Simulation summary

Formula; Case; Theory; Remark; ¹¹⁵In NMR quadrupolar coupling parameter C_Q [MHz]
amorphous 4:2:3 indium-gallium-zinc oxide; "In atom (bonded to 5 O; 3.15 Å from the defect) at an O vacancy holding one H (charge +1; as H on metal; the missing O was bonded to 2 In and 1 Ga; nearest metals Ga at 1.6 Å, In at 2.1 Å, In at 2.9 Å, In at 3.1 Å and Ga at 3.2 Å)"; HSE06 on r²SCAN geometries; "such values missed their lab check, which had only other elements; a learned potential made the glass"; 210